Simulation summary

Within PET-OMat-S (machine-learned potential), orthorhombic Al8Cu3PtRu4 (Amm2) is found to have a G_Hill of 80.58 GPa, a Young's modulus (Voigt–Reuss–Hill average) of 207.1 GPa, a Poisson's ratio (Hill) of 0.285, a polycrystalline longitudinal sound velocity of 5.905 km/s, a transverse elastic wave velocity in the polycrystal of 3.238 km/s and a Debye temperature (elastic) of 450.5 K.